Computed values

Within r²SCAN, amorphous Sm1O1.09N0.27 on monolayer MoSe2 (remark: a learned potential made the glass; this method failed its lab check) is found to have a density of the insulating layer of 7.062 g/cm3 and an electronic dielectric constant of the gate insulator of 4.629.